DFT-PBEsol predicts that La3Sb2Se (P-3m1) (remark: without LO-TO splitting) has a top zone-centre optical mode of 155 cm-1. DFT-HSE06 predicts that the V-Mo compound V3Mo2 (R-3m, rhombohedral) (-0.75% uniaxial strain parallel to [0001]) (remark: without LO-TO splitting) has a top zone-centre optical mode of 284 cm-1.